Computed values

| crystal | space group | case | theory | mean in-plane stress, positive in tension [GPa] |
|---|---|---|---|---|
| cubic SrTiO3 | Pm-3m | +2% biaxial strain in the (001) plane | GGA-PBEsol | 7.026 |